| crystal | system | functional | remark | result |
|---|---|---|---|---|
| adsorbate-free Ta(110) | reaction Ni(CO)4 → Ni(CO)3* + CO* (dissociative adsorption), 1.23 nm² cell | rev-vdW-DF2//r2SCAN+rVV10 | not checked against measurements | energy of adsorption before reaction, with negative values for bound states -6.36 eV; E_rxn (product vs. separated reactants) -5.99 eV; reaction energy relative to the separated reactants, product at the best site found -7.24 eV |
| Si(111), with one OH on each top Si atom | reaction O-H* + AlMe3 → O-AlMe2* + CH4 (first ligand exchange), 1.15 nm² cell | RPBE//r2SCAN+rVV10 | not checked against measurements | energy change on reactant adsorption (adsorbed minus separated) 0.01 eV; ΔE_rxn (separated reactants → separated products) -1.58 eV; energy of the separated products relative to the separated reactants for the best site identified -1.61 eV; energy of the adsorbed products relative to the separated reactants, prior to desorption -1.31 eV |
| (101)-oriented alpha-cristobalite SiO₂ with a silanol number of 4.9 OH/nm2 (all single silanols) | reaction Ga-O-H* + Ti(OMe)4 → Ga-O-Ti(OMe)3* + MeOH (next cycle's ligand exchange; following O-H* + GaMe3 → O-GaMe2* + CH4 and then O-GaMe2* + H2O → O-GaMe(OH)* + CH4 and then O-GaMe(OH)* + H2O → O-Ga(OH)2* + CH4; the grafted Ga is bonded to one O and one OH of the surface), 1.63 nm² cell | rev-vdW-DF2//r2SCAN+rVV10 | not checked against measurements; includes a rearrangement of the surface; other bonds change too; the reference surface relaxed to a lower form; the starting fragment isn't quite the equation's | energy change on reactant adsorption (adsorbed minus separated) -1.37 eV |
| β-Si3N4(0001) with 6.0 F and 6.0 NH per nm² | ligand transfer F* + Ga(NMe2)3 → NMe2* + GaF(NMe2)2, which hands NMe2 to a top Si atom (originally bonded to 3 N and 1 F), 1.50 nm² cell | r2SCAN+rVV10 | not checked against measurements | energy of adsorption before the reaction step (negative if bound) -0.69 eV; ΔE_rxn (separated reactants → separated products) 0.25 eV; ΔE_rxn (separated reactants → adsorbed products, before desorption) -0.35 eV; product desorption energy 0.60 eV |
| clean (101̄0)-oriented Al₀.₅Ga₀.₅N surface | reaction Ga(CH3)3(g) → Ga(CH3)2* + CH3* (dissociative adsorption; Ga(CH3)2 goes to the N atom and CH3 to the Ga atom) at two bonded surface atoms (bare Ga and bare N), 1.27 nm² cell | r2SCAN+rVV10 | not checked against measurements; one random arrangement of the alloy | energy of adsorption before reaction, with negative values for bound states -2.00 eV; E_rxn (product vs. separated reactants) -2.71 eV |
| clean (110)-oriented GaSb surface | reaction SbH3(g) → SbH2* + H* (dissociative adsorption; SbH2 goes to the Ga atom and H to the Sb atom) at two bonded surface atoms (bare Ga and bare Sb), 1.58 nm² cell | HSE06-D3(BJ)//r2SCAN+rVV10 | not checked against measurements | energy of adsorption before reaction, with negative values for bound states -0.88 eV; E_rxn (product vs. separated reactants) -0.62 eV |
| fluorinated wurtzite ZnO(10-10), with 11.9 F per nm² | ligand transfer F* + Ga(NMe2)3 → NMe2* + GaF(NMe2)2, which hands NMe2 to a top Zn atom (originally bonded to 4 F and 1 O), 1.34 nm² cell | HSE06-D3(BJ)//r2SCAN+rVV10 | not checked against measurements; the surface is metastable, as it has a lower form | energy of adsorption before the reaction step (negative if bound) -2.15 eV; ΔE_rxn (separated reactants → separated products) -0.70 eV |
| am-HfO₂ with 6.7 F per nm² of surface | ligand transfer F* + SiCl3(CH3) → Cl* + SiFCl2(CH3), which hands Cl to a top Hf atom (originally bonded to 5 F and 1 O), 1.19 nm² cell | ωB97M-V//r2SCAN+rVV10 | not checked against measurements; one patch of a glass that a learned potential made; the surface is metastable, as it has a lower form | energy of adsorption before the reaction step (negative if bound) -0.79 eV; ΔE_rxn (separated reactants → separated products) -0.28 eV; ΔE_rxn (separated reactants → adsorbed products, before desorption) -0.83 eV; product desorption energy 0.55 eV |
| LaF₃(0001) | ligand transfer F* + GaCl3 → Cl* + GaFCl2, which hands Cl to a top La atom (originally bonded to 9 F), 1.33 nm² cell | ωB97M-V//r2SCAN+rVV10 | not checked against measurements | energy of adsorption before the reaction step (negative if bound) -1.75 eV; ΔE_rxn (separated reactants → separated products) 0.15 eV; ΔE_rxn (separated reactants → adsorbed products, before desorption) -0.98 eV; product desorption energy 1.13 eV |
| hydroxylated rutile SnO2(110), with 4.7 terminal OH and 4.7 bridging OH per nm² | etch step *Sn + *OH + HF(g) → *Sn-F + H2O(g) (HF turning OH into H2O), 1.29 nm² cell | HSE06-D3(BJ)//r2SCAN+rVV10 | not checked against measurements; sensitive to the slab's thickness | energy change on adsorption of the intact reactant (negative if bound) -0.70 eV; ΔE (separated reactants → separated products) -0.17 eV; overall reaction energy at the best site identified (reactants and products both separated) -0.17 eV |
| InN (0001) surface, 2×2, In adatoms, otherwise adsorbate-free | reaction N2H4(g) → N2H3* + H* (dissociative adsorption; N2H3 goes to the In rest atom and H to the In adatom) at an adatom and the nearest rest atom (bare In and bare In), 1.30 nm² cell | r2SCAN+rVV10 | not checked against measurements; a structure isn't fully relaxed; its electronic state is in doubt; the surface has already gained unpaired spins | energy of adsorption before reaction, with negative values for bound states -1.67 eV |
| β-phase ZrF₄(100) | ligand transfer F* + GaCl3 → Cl* + GaFCl2, which hands Cl to a top Zr atom (originally bonded to 6 F), 1.54 nm² cell | r2SCAN+rVV10 | not checked against measurements | energy of adsorption before the reaction step (negative if bound) -1.31 eV; ΔE_rxn (separated reactants → separated products) 0.61 eV; ΔE_rxn (separated reactants → adsorbed products, before desorption) -0.95 eV; product desorption energy 1.55 eV |
| clean Si(001)-2×1 | reaction AsH3(g) → AsH2* + H* (dissociative adsorption; AsH2 goes to the As atom and H to the Si atom) at the two atoms of one dimer (bare Si and bare As), 2.36 nm² cell | rev-vdW-DF2//r2SCAN+rVV10 | not checked against measurements; the adsorbed state is at another site | energy of adsorption before reaction, with negative values for bound states -0.87 eV |
| otherwise H-terminated GaN(0001) | reaction N2H4(g) + Cl* → N2H3* + HCl(g) (exchange with a surface group; the molecule's H atom bonds to the surface group's Cl atom, and the rest of the molecule stays on the surface) at a surface Ga atom, H on three top atoms in four, a neighbouring Ga bears H, 1.05 nm² cell | rev-vdW-DF2//r2SCAN+rVV10 | not checked against measurements | energy of adsorption before reaction, with negative values for bound states -2.24 eV; ΔE_rxn from the separated reactants to the separated products -0.12 eV |
| clean amorphous Al₂O₃ surface | ligand transfer O* + CF4 → O-CF3* + F*, which hands F to a top Al atom (originally bonded to 3 O), 1.11 nm² cell | RPBE//r2SCAN+rVV10 | not checked against measurements; one patch of a glass that a learned potential made | energy of adsorption before the reaction step (negative if bound) 0.10 eV; product energy with respect to the separated reactants -1.69 eV |
| (111)-oriented bixbyite Y₂O₃ with a clean surface | ligand transfer O* + COF2 → O-COF* + F*, which hands F to a top Y atom (originally bonded to 5 O), 1.94 nm² cell | ωB97M-V//r2SCAN+rVV10 | not checked against measurements | energy of adsorption before the reaction step (negative if bound) -2.22 eV; product energy with respect to the separated reactants -2.89 eV |
| bare p(2×2) reconstruction of Ge(100), dimers buckled | reaction Ti(NMe2)4 → Ti(NMe2)3* + NMe2* (dissociative adsorption), 1.28 nm² cell | RPBE//r2SCAN+rVV10 | not checked against measurements; a more strongly bound state lies off this path | energy of adsorption before reaction, with negative values for bound states 0.54 eV |
| clean (101̄0)-oriented In₀.₂₅Ga₀.₇₅N surface | reaction Ga(CH3)3(g) → Ga(CH3)2* + CH3* (dissociative adsorption; Ga(CH3)2 goes to the N atom and CH3 to the Ga atom) at two bonded surface atoms (bare Ga and bare N), 1.39 nm² cell | ωB97M-V//r2SCAN+rVV10 | not checked against measurements; one random arrangement of the alloy | energy of adsorption before reaction, with negative values for bound states -1.88 eV; E_rxn (product vs. separated reactants) -2.63 eV |
| La₂O₃ (0001) (hexagonal, hydroxylated, 10.0 OH/nm²) | reaction O-Ta(NMe2)4* + H2O → O-Ta(NMe2)3(OH)* + HNMe2 (co-reactant's ligand exchange; following O-H* + Ta(NMe2)5 → O-Ta(NMe2)4* + HNMe2; the grafted Ta is bonded to one O of the surface), 1.20 nm² cell | rev-vdW-DF2//r2SCAN+rVV10 | not checked against measurements | energy of adsorption before reaction, with negative values for bound states -0.79 eV; ΔE_rxn from the separated reactants to the separated products -0.46 eV; ΔE_rxn from the separated reactants to the separated products, at the most favourable site found -1.14 eV; ΔE_rxn from the separated reactants to the adsorbed products, prior to desorption -0.94 eV; desorption energy of the gaseous product 0.47 eV |
| hydrogen-covered germanium (001) 2×1 surface | reaction BH3(g) + H* → BH2* + H2(g) (exchange with a surface group; the two bonds swap partners) at a surface Sn atom next to Ge, 2.56 nm² cell | r2SCAN+rVV10 | not checked against measurements | energy of adsorption before reaction, with negative values for bound states -1.03 eV; ΔE_rxn from the separated reactants to the separated products -0.01 eV; ΔE_rxn from the separated reactants to the adsorbed products, prior to desorption -0.02 eV; desorption energy of the gaseous product 0.01 eV |
| diamond (110) face with all other surface sites capped by H atoms | reaction C2H2(g) → C2H2* (addition to dangling bonds; one C atom bonds to each site) at two top atoms that face each other across a trough (bare C and bare C), 1.07 nm² cell | r2SCAN+rVV10 | not checked against measurements | energy of adsorption before reaction, with negative values for bound states -0.26 eV; E_rxn (product vs. separated reactants) -4.61 eV |
| α-AlF₃(112̄0) surface | ligand transfer F* + B(CH3)3 → CH3* + BF(CH3)2, which hands CH3 to a top Al atom (originally bonded to 5 F), 1.39 nm² cell | RPBE//r2SCAN+rVV10 | not checked against measurements | energy of adsorption before the reaction step (negative if bound) 0.51 eV; ΔE_rxn (separated reactants → separated products) 0.27 eV; ΔE_rxn (separated reactants → adsorbed products, before desorption) 0.52 eV; product desorption energy -0.26 eV |
| LiF(100) | ligand transfer F* + Al(CH3)2(OCH3) → OCH3* + AlF(CH3)2, which hands OCH3 to a top Li atom (originally bonded to 5 F), 1.18 nm² cell | RPBE//r2SCAN+rVV10 | not checked against measurements | energy of adsorption before the reaction step (negative if bound) -0.41 eV; ΔE_rxn (separated reactants → separated products) 0.62 eV; ΔE_rxn (separated reactants → adsorbed products, before desorption) 0.23 eV; product desorption energy 0.39 eV |
| OH-saturated 4H-SiC(0001) surface, one OH per top Si | reaction O-H* + Si2Cl6 → O-Si(SiCl3)Cl2* + HCl (first ligand exchange; SiCl3 = trichlorosilyl), 0.98 nm² cell | rev-vdW-DF2//r2SCAN+rVV10 | not checked against measurements; on the hexagonally stacked one of this polytype's two terraces | energy change on reactant adsorption (adsorbed minus separated) -0.47 eV; ΔE_rxn (separated reactants → separated products) -0.05 eV; energy of the separated products relative to the separated reactants for the best site identified -0.20 eV; energy of the adsorbed products relative to the separated reactants, prior to desorption -0.27 eV; desorption energy of the gas-phase product 0.22 eV |